Computed values

3R-MoS2 (R3m), F on S's site, on the 3a site with 3 Mo neighbours at a mean 2.40 Å by DD-RSH-CAM (remark: this method missed its lab check on levels) → configuration-coordinate crossing-point barrier for electron capture by the +1 charge state 0.27 eV
non-crystalline In–Ga–Zn oxide with [In]:[Ga]:[Zn] = 4:1:1, O atom (neighbours In at 2.03 Å (which has 5 O), In at 2.12 Å (5 O), In at 2.17 Å (5 O); 2.7 Å from the defect) at an O vacancy (charge 0; the missing O was bonded to 3 In; nearest metals In at 1.7 Å, In at 2.1 Å, In at 2.5 Å, In at 3.1 Å and In at 3.1 Å), smeared by 1 eV, energy axis anchored to the peak position measured for ZnO by r2SCAN with half a core hole (remark: such values missed their lab check; a learned potential made the glass; it may ionize in a larger cell) → E_onset (O K-edge, σ = 0.25 Mb) 530.85 eV, E_centroid (O K-edge XAS, 528–548 eV) 538.38 eV, O K-edge NEXAFS peak position (1st of 4) 533.0 eV, O K-edge absorption peak energy (2nd of 4 peaks) 535.6 eV, energy of the 3rd of 4 peaks in the O K-edge XAS spectrum 538.0 eV, X-ray absorption peak energy E_p (O K edge, 4th of 4 peaks) 545.6 eV
ZnMgSe2 (No. 115), vanadium substituting for Zn, chemically ordered alloy by DD-RSH-CAM (remark: this method missed its lab check) → highest thermodynamically stable charge state 1 e, minimum stable charge state 0.00 e
the aqueous cleavage of the Hf-N bond of HfF3-NHHf(OH)3 (a cluster model of the oxidised surface of a nitride of Hf) by HF2⁻, 3 further explicit waters, etchant at 1 mol/L, a path on which the metal first binds the new group by LC-ωPBE-D3(BJ)/SMD//B3LYP-D4 (remark: this method missed its lab check; the change with temperature is unreliable; the metal has fewer neighbors than in many solids, so may react far more easily than its film; the metal may hold too few waters; ωB97M-V's barriers on metals are below measured ones; forms with a further bridge, which can be much lower, were left out) → log₁₀(k_TST/s⁻¹) per bond (80 °C, [etchant] = 1 M) 2.2
the aqueous cleavage of the Ge-Ge bond of Ge(GeH3)2F-GeH3 (a cluster model of germanium) by OH⁻, 3 further explicit waters, etchant at 1 mol/L, associative path by r2SCAN-D4/SMD//B3LYP-D4 (remark: this method missed its lab check; no saddle was found, so a constrained structure stands in for it) → ΔG_TS1 relative to the sum of the isolated reactants (Ge–O bond making, T = 25 °C) 28.1 kJ mol⁻¹, G_rel of the second TS (Ge–Ge bond rupture, 25 °C, zero at the isolated reactants) 70.9 kJ mol⁻¹
Sn atom dissolved interstitially in amorphous Ti47N33O20, relaxed from the largest voids, site-averaged by DFT (r2SCAN) (remark: a learned potential made the glass) → Bader partial charge of tin at rest, not at the saddle point -0.47 e, V_Bader(Sn) at the energy minimum 26.6 Å³, local magnetic moment of Sn in the relaxed position 0 μB, relaxed NN distance around Sn 2.40 angstrom
α-cristobalite SiO2(101) surface with 4.9 single silanol groups/nm², reaction In-O-H* + Sn(NMe2)4 → In-O-Sn(NMe2)3* + HNMe2 (next cycle's ligand exchange; following O-H* + InMe3 → O-InMe2* + CH4 and then O-InMe2* + H2O → O-InMe(OH)* + CH4 and then O-InMe(OH)* + H2O → O-In(OH)2* + CH4; the grafted In is bonded to one O and one OH of the surface), 1.63 nm² surface cell by HSE06-D3(BJ)//r2SCAN+rVV10 (remark: the starting surface has a lower form) → computed thin-slab band gap with surface states for the starting surface 6.17 eV, top of the slab's occupied states referenced to vacuum before the step -8.52 eV, E_LUMO of the slab vs. vacuum (before the step) -2.35 eV, computed band gap E_g of the thin slab with surface states at the transition-state geometry 4.24 eV, computed E_gap (thin slab, incl. surface states, after reaction, any gas product removed) 4.31 eV, energy of the slab's highest occupied state with respect to vacuum after reaction and desorption of any gaseous byproduct -5.88 eV
the gas-phase silylation Mo(N(CH3)2)4 + Si2H6 → Mo(N(CH3)2)3(SiH3) + SiH3N(CH3)2 by r2SCAN-D4//ωB97X-D3(BJ) (ωB97X-V for some structures) (remark: not checked against measurements) → enthalpy of activation at 298 K (triplet pathway, from separated reactants) 92.4 kJ mol⁻¹
gaseous TeH(NiPr2), name: (diisopropylamido)hydridotellurium by PBE0-D3(BJ)//ωB97X-D3(BJ) (remark: not checked against measurements) → vertical ionization potential 7.87 eV, adiabatic electron affinity (AEA) with the anion as a loose complex of fragments 0.84 eV, vertical photodetachment energy of the anion (loosely associated fragments) 2.28 eV
diamond cubic silicon (No. 227), pair made of a substitutional Bi impurity and a substitutional Pt impurity (Bi_Si–Pt_Si), spin-polarized, total moment 0 μB at charge state +1 and 1 μB at charge state 0 by HISS (remark: the spin is unsure; such values missed their lab check) → E_em for electron capture at q = +1 (vertical, if radiative) 0.57 eV, vertical optical ionization energy, electron to the conduction band, initial charge state 0 1.05 eV, vertical photoluminescence energy for hole capture at charge 0 0.37 eV, vertical hole photoionization energy of the defect in charge state +1 0.85 eV
chd adsorbed on Mo(110) precovered with 2.3 (Cp) per nm², 1.75 nm² cell, chd: 1,3-cyclohexadiene by rev-vdW-DF2 → shortest adsorbate-to-substrate C–Mo bond distance 2.14 angstrom, shortest adsorbate-to-substrate H–Mo bond distance 1.95 angstrom, maximum C-C bond length within the adsorbate 1.53 angstrom, adsorbate C–H bond length 1.19 angstrom
the product complex of the gas-phase protolysis TaF5 + HBr → TaBrF4 + HF, singlet by r2SCAN-D4//ωB97X-D3(BJ) (remark: not checked against measurements) → H(298 K) − ΣH(free reactants, 298 K) -0.6 kJ mol⁻¹
gaseous MnCp(C2H4)(CO)2, name: dicarbonyl(cyclopentadienyl)(ethylene)manganese by r2SCAN-D4//ωB97X-D3(BJ) (remark: not checked against measurements; the double hybrid and the other functionals disagree) → IP_ad 7.07 eV, adiabatic electron affinity (AEA) with the anion as a loose complex of fragments 0.32 eV
CH3O(ads) on Ru(10-15) at a preadsorbed DMBD coverage of 1.2 nm⁻², 1.69 nm² cell, dmbd: 2,3-dimethylbutadiene by rev-vdW-DF2 → net Bader charge of the adsorbate -0.51 e, ΔΦ (after minus before adsorption) -0.07 eV, highest harmonic vibrational frequency of the adsorbate 2972 cm^-1
InGaZnO4 (P2/m), Os on Ga's site, Ga and Zn ordered in rows, charge 0, spin 3/2, about Cs symmetry, nucleus: O with 1 Ga at 1.84 Å, 1 Os at 1.96 Å and 1 Zn at 2.03 Å, 1.96 Å from the atom with the most spin, mean of 2 alike by hybrid DFT (HSE06) → p-orbital spin population in the atom's PAW sphere 0.099 electrons
ZrN (zirconium nitride) (No. 225), vacancy-mediated migration of Be, replacing nitrogen, with a nitrogen-site vacancy as its partner by RPBE on r2SCAN geometries (remark: not checked against measurements; activation energies built on it missed their lab check) → barrier to long-range 3D migration 3.22 eV, maximum saddle-point energy of the dopant-moving jumps, with the lowest dopant–vacancy pair as zero 3.22 eV
the transition state of the gas-phase ligand exchange Rh(CH2CHCH2)3 + Al(N(CH3)2)3 → Rh(CH2CHCH2)2(N(CH3)2) + Al(CH2CHCH2)(N(CH3)2)2, singlet path, step 1 of 2 by ωB97X-D3(BJ) → imaginary frequency ν‡ (absolute value) 61 cm^-1, net charge of the first reactant fragment from Hirshfeld population analysis 0.11 e
rocksalt magnesium oxide, pair made of Ga substituting for Mg and Ti substituting for Mg (Ga_Mg–Ti_Mg), lowest-energy structure taken separately for each charge by hybrid DFT (HSE06) (remark: the supercell may bias an open shell's anisotropy; not checked against measurements) → lowest eigenvalue of the elastic dipole tensor in charge state -1, with the Fermi level at the VBM (positive for lattice expansion) 12.1 eV, second-largest principal value of the elastic dipole tensor P_ij at q = -1 with the Fermi level at the valence band edge (positive sign for expansion) 18.5 eV, largest eigenvalue of the defect force-dipole tensor at charge -1, with the Fermi level at the valence band edge (positive when the defect expands the lattice) 20.7 eV
amorphous La2O3 network, reaction La-O + H2 → La-H + H-O of one molecule with one La-O bond, bond selected as typical, La–O distance 2.41 Å, first shell of 7 O for the attacked La and 3 La for the leaving O, La–O–La angles involving the bond 104°, 122° by r2SCAN on r2SCAN+rVV10 geometries (remark: barely checked against measurements; a learned potential made the glass; other bonds change too; probably about 0.2 eV too low, to judge by coupled cluster on molecules; the search is unsure in glasses with a metal; the attacked bond doesn't fully break; includes a lasting rearrangement of the glass; the product is barely a minimum) → transition-state energy relative to the gas-phase molecule and pristine glass 1.07 eV
Dy2O3 (Ia-3), interstitial Co, in the growth that favours it most, with chemical potentials relative to the elements of 0 eV for Co by r2SCAN with HSE06 band edges (remark: a lower state may be missing; an unsure finite-size correction; the guest's 4f shell is frozen; not checked against measurements) → E_f(q = +4, E_F = E_VBM) -4.77 eV
polar orthorhombic hafnium oxide (No. 29), pair made of C substituting for O and Zr substituting for Hf (C_O–Zr_Hf), charge -1, spin 1/2, on the O site with 4 Hf at a mean 2.18 Å, about C1 symmetry, nucleus: O with 4 Hf at 2.12 to 2.27 Å, 2.53 Å from the atom with the most spin by r2SCAN on HSE06 geometries (remark: this charge is never the stable one; the electron may be partly the host's own) → ¹⁷O quadrupole coupling constant -1.15 MHz, atomic spin population (Voronoi partitioning) 0.066 electrons
non-crystalline In–Ga–Zn oxide with [In]:[Ga]:[Zn] = 5:1:3, Zn atom (bonded to 5 O at 1.97 to 2.27 Å), undefected host, quenched structure no. 6 by HSE06 on r2SCAN geometries (remark: such values missed their lab check; a learned potential made the glass; the sign means little, as η is near 1) → ⁶⁷Zn quadrupole coupling constant (C_Q) 18.5 MHz
ZrSi2 (zirconium disilicide) (No. 63), Be dissolved, Δμ_i ≤ 0 and vacancy E_f ≥ 0 as the only bounds on the rich limits, no limits from other compounds by RPBE on r2SCAN geometries (remark: not checked against measurements) → Zr-rich equilibrium activation enthalpy of interstitial diffusion, with its most stable site as the zero of energy 3.83 eV, Si-rich equilibrium activation enthalpy of interstitial diffusion, with its most stable site as the zero of energy 3.00 eV
reaction Ni(CH2CHCH2)(Cp)* → Ni(Cp)* + CH2CHCH2* on Ni-terminated δ-Ni2Si(100) (axes b < a < c) precovered with 5.7 CH3 per nm², 1.05 nm² surface supercell by harmonic transition-state theory on RPBE//rev-vdW-DF2 (remark: the layer rearranges into a higher form than its reference, and a lower one may exist; may be too fast, as any rise to the separated fragments isn't counted; the reactant is unbound in this method, so this means little) → lg(k_fwd/s⁻¹) at 200 °C -9.5, lg(k_fwd/s⁻¹) at 300 °C -5.6, lg(k_fwd/s⁻¹) at 400 °C -2.9
GaF3(01-12) at its fivefold site, ligand transfer F* + SOCl2 → Cl* + SOFCl, which hands Cl to a top Ga atom (originally bonded to 5 F), 2.01 nm² cell by ωB97M-V//r2SCAN+rVV10 (remark: not checked against measurements; the ligand ends on another atom) → overall reaction energy, separated reactants to separated products -0.42 eV, desorption energy (E_des) of the gas-phase product 0.49 eV
c-indium oxide, As substituting for O (As_O), spin magnetic moments of 0 and 1 μB in charge states +5 and +4, respectively, metastable in charge state +5 by HISS (remark: it has rearranged away from the named sites; one charge is never the lowest (negative U); an unsure charge correction; such values missed their lab check) → vertical optical ionization energy, electron to the conduction band, initial charge state +4 3.28 eV
third transition state in the aqueous cleavage of the Si-Si bond of SiF3-Si(SiH3)2GeH3 (a cluster model of SiGe) by OH⁻, 3 further explicit waters, etchant at 1 mol/L, associative path; at this point: Si-Si breaks by ωB97M-V/SMD//B3LYP-D4 → WBI of the Si–Si bond to the leaving group 0.15, IAO net charge q(Si) of the central atom 1.97 e, intrinsic atomic orbital (IAO) charge of the departing silicon -0.43 e
wurtzite gallium nitride (No. 186), pair made of Si substituting for Ga and a vacant Ga site (Si_Ga–Va_Ga), spin-polarized, total moment 1 μB at charge state -1 and 0 μB at charge state -2 by hybrid DFT (HSE06) (remark: from an extrapolated curve; such barriers missed their lab check, and real ones can be far lower) → classical barrier for hole capture at charge state -2 (configuration-coordinate diagram) 1.27 eV
ligand redistribution RhH2Cl(g) + SiH4(g) → RhH3(g) + SiH3Cl(g) by ωB97X-D3(BJ) → reacting Rh-Cl bond length in reactant 1 2.18 angstrom, BO_Mayer(Rh–Cl) of the reacting bond in reactant 1 1.04, Hirshfeld charge of Rh in the first reactant 0.34 e, bond distance d(Si–H) (reactant 2, reacting bond) 1.48 angstrom, MBO(Si–H) for the reacting bond in the second reactant 0.96, Hirshfeld (stockholder) charge of silicon in the second reactant 0.29 e
the reaction CH2C(CH2)N* → CH2C(CH)N* + H* on Al/Cu-terminated η2-CuAl(001) (axes b < c < a) by harmonic transition-state theory on r2SCAN+rVV10//rev-vdW-DF2 (remark: the same calculation in rev-vdW-DF2 missed its lab check on barriers) → lg(k_fwd/s⁻¹) at 200 °C -8.5, lg(k_fwd/s⁻¹) at 300 °C -4.7, lg(k_fwd/s⁻¹) at 400 °C -2.0
vacant O site near the interface of SiO2 on both polar faces of Al0.25Ga0.75N, 5.9 Å into the amorphous SiO2 from interface 1, the metal face, (0001), of Al0.25Ga0.75N against SiO2, total charge 0, reaction: among the atoms of Si-Si + H2, a step that breaks H-H and forms Si-H and Si-H by DFT (r2SCAN) (remark: one path at one site in one model; may include a change elsewhere in the stack; the reactants have a lower arrangement; not checked against measurements) → energy of the initial state with respect to the neutral site plus free H2 0.19 eV
transition state for protolytic elimination of CH4 from Al(CH3)2Cl + CH3C(O)OH to form Al(CH3C(O)O)(CH3)Cl in the gas phase, on the singlet surface by ωB97X-D3(BJ) → interatomic distance R(H-C) of the incipient bond 1.44 angstrom, Mayer bond index for the forming H-C bond 0.42